Calculated properties

Task: estimate the LAK result for PtHg4 intermetallic (space group Im-3m, No. 229) (DFT-r2SCAN optimised crystal structure).
Answer: product ρλ of resistivity and mean free path (constant mean free path) 32.9 ×10⁻¹⁶ Ω m²

Q: What does RPBE give for the rhodium silicide RhSi (space group Pnma, No. 62) (remark: not checked against measurements)?
A: The product ρλ of resistivity and mean free path (constant mean free path, along a) is 108 ×10⁻¹⁶ Ω m², the product ρλ of resistivity and mean free path (constant mean free path, along b) is 16.5 ×10⁻¹⁶ Ω m², the product ρλ of resistivity and mean free path (constant mean free path, along c) is 32.0 ×10⁻¹⁶ Ω m² and the product ρλ of resistivity and mean free path (constant mean free path, averaged over directions) is 29.7 ×10⁻¹⁶ Ω m².

Task: estimate the DFT-r2SCAN result for WC-type NNb (space group P-6m2, No. 187) (DFT-r2SCAN optimised crystal structure).
Answer: product ρλ of resistivity and mean free path (constant mean free path, along a) 78.2 ×10⁻¹⁶ Ω m², product ρλ of resistivity and mean free path (constant mean free path, along c) 118 ×10⁻¹⁶ Ω m² and product ρλ of resistivity and mean free path (constant mean free path, from the conductivity's mean over directions) 88.1 ×10⁻¹⁶ Ω m²

Task: estimate the DFT-r2SCAN result for the hafnium nickel antimonide Hf6NiSb2 (space group P-62m, No. 189) (DFT-r2SCAN optimised crystal structure).
Answer: product ρλ of resistivity and mean free path (constant mean free path, along a) 92.4 ×10⁻¹⁶ Ω m², product ρλ of resistivity and mean free path (constant mean free path, along c) 6.96 ×10⁻¹⁶ Ω m² and product ρλ of resistivity and mean free path (constant mean free path, from the conductivity's mean over directions) 18.1 ×10⁻¹⁶ Ω m²

Task: estimate the DFT-PBEsol result for CaMgPd intermetallic (space group Pnma, No. 62) (crystal structure from r2SCAN, cell edges b, a, c in order of increasing length).
Answer: product ρλ of resistivity and mean free path (constant mean free path, along a) 16.8 ×10⁻¹⁶ Ω m², product ρλ of resistivity and mean free path (constant mean free path, along b) 14.5 ×10⁻¹⁶ Ω m², product ρλ of resistivity and mean free path (constant mean free path, along c) 18.7 ×10⁻¹⁶ Ω m² and product ρλ of resistivity and mean free path (constant mean free path, from the conductivity's mean over directions) 16.5 ×10⁻¹⁶ Ω m²

Task: estimate the DFT-HSE06 result for AsPdS (space group P2_13, No. 198) (DFT-r2SCAN optimised crystal structure).
Answer: product ρλ of resistivity and mean free path (constant mean free path) 23.7 ×10⁻¹⁶ Ω m²

Q: What does DFT-PBEsol give for LuOs2 (space group P63/mmc) (remark: not checked against measurements)?
A: The product ρλ of resistivity and mean free path (constant mean free path, along a) is 15.2 ×10⁻¹⁶ Ω m², the product ρλ of resistivity and mean free path (constant mean free path, along c) is 6.14 ×10⁻¹⁶ Ω m² and the product ρλ of resistivity and mean free path (constant mean free path, averaged over directions) is 10.2 ×10⁻¹⁶ Ω m².

Q: What does DFT-r2SCAN give for CdCu2 Laves phase (space group P6_3/mmc, No. 194) (remark: not checked against measurements)?
A: The product ρλ of resistivity and mean free path (constant mean free path, along a) is 8.94 ×10⁻¹⁶ Ω m², the product ρλ of resistivity and mean free path (constant mean free path, along c) is 10.9 ×10⁻¹⁶ Ω m² and the product ρλ of resistivity and mean free path (constant mean free path, averaged over directions) is 9.49 ×10⁻¹⁶ Ω m².